Within transition-state theory on optB88-vdW//r²SCAN+rVV10, the reaction O-H* + Mo(NtBu)2(NMe2)2 → O-Mo(NtBu)2(NMe2)* + HNMe2 (Mo(NtBu)2(NMe2)2 = bis(tert-butylimido)bis(dimethylamido)molybdenum) at a full inhibitor layer of (dimethylamino)trimethylsilane (bound by SiMe3(NMe2) + H* → SiC3H9* + C2H7N; 2.8 per nm²) on amorphous SiO2 with 4.1 OH/nm² (1.45 nm² cell, gas at 10 Pa) (remark: not checked against measurements; one patch of a glass that a learned potential made; the slab has a lower form; with estimated vibrations) is found to have an Arrhenius activation energy of the surface reaction starting from the adsorbed state at 250 °C of 2.14 eV, a base-10 logarithm of the unimolecular rate constant from the adsorbed state in s⁻¹ at 250 °C of -12.8, a log10 kr (reverse reaction, kr in s⁻¹) at 250 °C of 11.5 and a log10 of the reaction probability per impingement at T = 250 °C of -23.9.

Within transition-state theory on r²SCAN+rVV10, the reaction EtI → C2H4* + I* + H* (in which further bonds part too; EtI = iodoethane) on bare W(110) (1.13 nm² cell, gas at 10 Pa) (remark: this method missed its lab check on sticking probabilities; a structure isn't fully relaxed) is found to have an Arrhenius activation energy of the surface reaction starting from the adsorbed state at 250 °C of 0.07 eV, a log10 of the pre-exponential factor for the reaction from the adsorbed state in s⁻¹ at 250 °C of 12.5, a base-10 logarithm of the unimolecular rate constant from the adsorbed state in s⁻¹ at 250 °C of 11.9 and a log10 of the reaction probability per impingement at T = 250 °C of 0.0.

Within transition-state theory on r²SCAN+rVV10, the reaction Ru(EtCp)2 → C14H17Ru* + H* (by C-H scission; Ru(EtCp)2 = bis(ethylcyclopentadienyl)ruthenium) at a full inhibitor layer of methanesulfonic acid (bound by MeSO3H → CH3SO3* + ½ H2; 5.7 per nm²), less one molecule per cell, on pristine Ru(0001) (1.57 nm² cell, gas at 10 Pa) (remark: not checked against measurements; with estimated vibrations) is found to have an Arrhenius activation energy of the surface reaction starting from the adsorbed state at 250 °C of 1.16 eV, a log10 of the pre-exponential factor for the reaction from the adsorbed state in s⁻¹ at 250 °C of 12.8, a base-10 logarithm of the unimolecular rate constant from the adsorbed state in s⁻¹ at 250 °C of 1.6 and a log10 of the reaction probability per impingement at T = 250 °C of -9.5.

Within transition-state theory on rev-vdW-DF2//r²SCAN+rVV10, the reaction C2F3O2* + H2O → CF3COOH + OH* at a full inhibitor layer of CF3COOH (bound by CF3COOH + NH2* → C2O2F3* + NH3; 3.4 per nm²) on a-Si3N4 slab terminated by NH2 (4.3 nm⁻²) and NH (4.3 nm⁻²) (1.16 nm² cell, gas at 10 Pa) (remark: r2SCAN+rVV10 missed its lab check on layers' densities and losses; a higher saddle may lie on the way; its edge-sharing tetrahedra may be unusually reactive; one patch of a glass that a learned potential made; the slab has a lower form) is found to have an Arrhenius activation energy of the surface reaction starting from the adsorbed state at 250 °C of 0.65 eV, a base-10 logarithm of the unimolecular rate constant from the adsorbed state in s⁻¹ at 250 °C of 4.5, a log10 kr (reverse reaction, kr in s⁻¹) at 250 °C of 2.8 and a log10 of the reaction probability per impingement at T = 250 °C of -6.3.

Within transition-state theory on rev-vdW-DF2//r²SCAN+rVV10, the reaction [C4H6O2]H* + RuO4 → [C4H6O2]ORuO2(OH)* at a full inhibitor layer of butanoic acid (bound by nPrCOOH → C4H7O2* + ½ H2; 6.1 per nm²) on bare Cu(111) (1.48 nm² cell, gas at 10 Pa) (remark: not checked against measurements; an unconfirmed saddle; the adsorbed precursor is ionized, so this holds only at about one per cell; with estimated vibrations) is found to have an Arrhenius activation energy of the surface reaction starting from the adsorbed state at 250 °C of 1.14 eV and a base-10 logarithm of the unimolecular rate constant from the adsorbed state in s⁻¹ at 250 °C of 0.6.

Within transition-state theory on optB88-vdW//r²SCAN+rVV10, the reaction O-H* + SiMe3(NMe2) → O-SiMe3* + HNMe2 (SiMe3(NMe2) = (dimethylamino)trimethylsilane) on hydroxylated monoclinic HfO2(-111), with 2.3 terminal OH and 2.3 bridging OH per nm² (1.31 nm² cell, gas at 10 Pa) (remark: r2SCAN+rVV10 missed its lab check on sticking probabilities; the adsorbed and transition states count from slightly different forms of the surface; the reference surface relaxed to a lower form) is found to have an Arrhenius activation energy of the surface reaction starting from the adsorbed state at 250 °C of 0.80 eV and a base-10 logarithm of the unimolecular rate constant from the adsorbed state in s⁻¹ at 250 °C of 4.9.

The reaction Mo(cht)(CO)2* + H2 → Mo(cht)(CO)2(H2) (which leaves the surface) on amorphous Al2O3 with 7.2 OH per nm², carrying the product of Mo(cht)(CO)3 → Mo(cht)(CO)2* + CO (1.11 nm² cell, gas at 10 Pa) was studied in transition-state theory on optB88-vdW//r²SCAN+rVV10 (remark: not checked against measurements; one patch of a glass that a learned potential made; the slab has a lower form), where its Arrhenius activation energy of the surface reaction starting from the adsorbed state at 250 °C equals 0.86 eV, its base-10 logarithm of the unimolecular rate constant from the adsorbed state in s⁻¹ at 250 °C equals 3.6, its log10 kr (reverse reaction, kr in s⁻¹) at 250 °C equals 10.2, its activation energy from the local Arrhenius slope for gaseous product desorption at 250 °C equals 1.04 eV, its log10[k_des(product) (s⁻¹)] at 250 °C equals 8.5 and its log10 of the reaction probability per impingement at T = 250 °C equals -10.7.

The reaction [C4H9S]* + MoO2Cl2 → Cl* + [C4H9S]MoO2Cl at a full inhibitor layer of butanethiol (bound by BuSH → C4H9S* + ½ H2; 6.1 per nm²) on pristine Co(0001) (1.47 nm² cell, gas at 10 Pa) was studied in transition-state theory on r²SCAN+rVV10 (remark: not checked against measurements; from a constrained structure, not a true saddle; the top may be a constrained point on the way into the layer; with estimated vibrations), where its Arrhenius activation energy of the surface reaction starting from the adsorbed state at 400 °C equals 2.40 eV, its log10 of the pre-exponential factor for the reaction from the adsorbed state in s⁻¹ at 400 °C equals 12.2, its base-10 logarithm of the unimolecular rate constant from the adsorbed state in s⁻¹ at 400 °C equals -5.8, its log10 kr (reverse reaction, kr in s⁻¹) at 400 °C equals 1.9 and its log10 of the reaction probability per impingement at T = 400 °C equals -19.2.

Within transition-state theory on rev-vdW-DF2//r²SCAN+rVV10, the reaction MoO2Cl2 → MoO2Cl* + Cl* at a full inhibitor layer of trichloro(propyl)silane (bound by Si(nPr)Cl3 → SiC3H7Cl2* + Cl*; 1.7 per nm²), less one molecule per cell, on clean TiN(100) (1.78 nm² cell, gas at 10 Pa) (remark: not checked against measurements; its electronic state is in doubt; with estimated vibrations) is found to have an Arrhenius activation energy of the surface reaction starting from the adsorbed state at 400 °C of 1.12 eV, a base-10 logarithm of the unimolecular rate constant from the adsorbed state in s⁻¹ at 400 °C of 4.9, a log10 kr (reverse reaction, kr in s⁻¹) at 400 °C of 11.1 and a log10(r_fwd / s⁻¹) per site at 400 °C, reverse reaction neglected of 4.1.

Within transition-state theory on HSE06-D3(BJ)//r²SCAN+rVV10, the reaction O-H* + MoCl5 → O-MoCl4* + HCl at a full inhibitor layer of aniline (bound by aniline + OH* → C6H6N* + H2O; 4.2 per nm²), less one molecule per cell, on Cu2O(100) slab with 5.6 bridge-bonded OH per nm² (native Cu oxide model) (1.43 nm² cell, gas at 10 Pa) (remark: not checked against measurements; an unconfirmed saddle; its electronic state is in doubt; the adsorbed precursor is ionized, so this holds only at about one per cell; with estimated vibrations) is found to have an Arrhenius activation energy of the surface reaction starting from the adsorbed state at 400 °C of 1.17 eV and a base-10 logarithm of the unimolecular rate constant from the adsorbed state in s⁻¹ at 400 °C of 2.9.

Within transition-state theory on HSE06-D3(BJ)//r²SCAN+rVV10, the reaction Si-H* + HfCl4 → Si-Cl* + HfHCl3 on Si(100)-(2×1), with one H on each dimer atom (1.18 nm² cell, gas at 10 Pa) (remark: r2SCAN+rVV10 missed its lab check on sticking probabilities) is found to have an Arrhenius activation energy of the surface reaction starting from the adsorbed state at 250 °C of 1.13 eV, a base-10 logarithm of the unimolecular rate constant from the adsorbed state in s⁻¹ at 250 °C of 1.1, a log10 kr (reverse reaction, kr in s⁻¹) at 250 °C of 10.1 and a log10 of the reaction probability per impingement at T = 250 °C of -9.8.

The reaction O-H* + HfCl4 → O-HfCl3* + HCl at a full inhibitor layer of acetic acid (bound by AcOH + OH* → C2H3O2* + H2O; 3.9 per nm²), less one molecule per cell, on amorphous Ta2O5 with 4.7 OH/nm² (1.27 nm² cell, gas at 10 Pa) was studied in transition-state theory on ωB97M-V//r²SCAN+rVV10 (remark: not checked against measurements; one patch of a glass that a learned potential made; the slab has a lower form; with estimated vibrations), where its Arrhenius activation energy of the surface reaction starting from the adsorbed state at 250 °C equals 0.64 eV, its base-10 logarithm of the unimolecular rate constant from the adsorbed state in s⁻¹ at 250 °C equals 7.0 and its log10 of the reaction probability per impingement at T = 250 °C equals 0.0.

The reaction B2H6 → B2H5* + H* on buckled-dimer p(2×2) phase of the clean Si0.5Ge0.5 (100) face (1.22 nm² cell, gas at 10 Pa) was studied in transition-state theory on optB88-vdW//r²SCAN+rVV10 (remark: r2SCAN+rVV10 missed its lab check on sticking probabilities; a lower path may exist; one random arrangement of the alloy; other bonds change too), where its Arrhenius activation energy of the surface reaction starting from the adsorbed state at 250 °C equals 0.19 eV, its base-10 logarithm of the unimolecular rate constant from the adsorbed state in s⁻¹ at 250 °C equals 9.8, its log10 kr (reverse reaction, kr in s⁻¹) at 250 °C equals 2.9 and its log10(r_fwd / s⁻¹) per site at 250 °C, reverse reaction neglected equals 2.2.

The reaction Si-H* + aniline → Si-NHPh* + H2 on (0001)-oriented 4H-SiC whose topmost Si atoms each carry one chemisorbed H (0.98 nm² cell, gas at 10 Pa) was studied in transition-state theory on optB88-vdW//r²SCAN+rVV10 (remark: r2SCAN+rVV10 missed its lab check on sticking probabilities; on the hexagonally stacked one of this polytype's two terraces), where its Arrhenius activation energy of the surface reaction starting from the adsorbed state at 250 °C equals 2.04 eV, its base-10 logarithm of the unimolecular rate constant from the adsorbed state in s⁻¹ at 250 °C equals -8.4, its log10 kr (reverse reaction, kr in s⁻¹) at 250 °C equals -10.7 and its log10 of the reaction probability per impingement at T = 250 °C equals -20.3.